Simulation summary

When CaClNSr (space group P6_3mc, #186) is calculated with PET-MAD-S 1.6 (machine-learned potential), the single-crystal elastic constant C44 is 30.92 GPa, the Poisson's ratio (Hill) is 0.229, the aggregate compressional wave velocity V_P is 5.452 km/s, the polycrystalline shear wave velocity is 3.233 km/s and the Debye temperature Θ_D from the average sound velocity is 385.8 K.

When GeHfO8Pb2 (space group Cmm2, #35) (cell parameters taken from HfSn2GeO8) is calculated with HSE, the computed smallest valence-to-conduction band gap at the same k-point is 2.570 eV.

We ran r²SCAN on InNTi3 (space group Pm-3m, #221) and found that its ΔH_f is -1.0 eV per atom.

When As2GaIn5Sb4 (space group C2, #5) is calculated with SOGGA, the mean atomic volume is 31 Å3/atom.